When an O atom (bonded to 3 In and 1 Zn at 1.93 to 2.39 Å) in amorphous indium zinc oxide with an atomic In:Zn ratio of 2:1 (pristine structure from quench run 5) is calculated with HSE06 on r2SCAN geometries (remark: such values missed their lab check; a learned potential made the glass), the ¹⁷O QCC (C_Q) is 2.79 MHz.
When the recoil ejection of HfBr from the surface of hydroxylated monoclinic HfO2(001), with 7.6 bridging OH per nm², then modified (OH replaced by Br: 0.9 per nm²) (HfBr recoiling as a unit along the outward normal, bound to the surface by 6 Hf–O bonds, its Hf initially 2.44 Å below the uppermost atom, 1.06 nm² supercell at 0 K) is calculated with r2SCAN, the mean hafnium-oxygen bond length to the surface before the kick is 2.12 Å, the d(Hf-Br) within the group, prior to the kick is 2.81 Å, the group Bader charge q_Bader before recoil is 1.92 e, the atoms-in-molecules (AIM) charge on the kicked Hf before the impulse is 2.63 e and the mean Bader charge ⟨q_O⟩ of its bonding partners before the recoil is -1.32 e.
When gaseous BCl2(SMe) (name: dichloro(methanethiolato)borane) is calculated with binary-encounter-Bethe (BEB) theory on G0W0 levels//ωB97X-D3(BJ) (remark: not checked against measurements), the electron-impact TICS at 100 eV is 14.6 Å², the electron-impact TICS at 200 eV is 11.2 Å², the electron-impact TICS at 500 eV is 6.36 Å² and the electron-impact TICS at 1000 eV is 3.81 Å².
We ran r2SCAN+rVV10 on the reaction Ga-O + HCl → Ga-Cl + H-O of one molecule with one Ga-O bond in amorphous phase of InGaZnO4 (at a typical 1.92 Å Ga–O bond (attacked Ga with CN = 5 to O, leaving O bound to 1 Ga + 2 Zn + 1 In, angles 102°, 105° and 109° to the bond)) (remark: this method missed its lab check on reaction energies; a learned potential made the glass; other bonds change too; the search is unsure in glasses with a metal; the molecule falls apart with no barrier; the attacked bond doesn't fully break; includes a lasting rearrangement of the glass) and found that its overall reaction energy from the free gas molecule and guest-free glass to the product (negative if downhill) is 0.95 eV.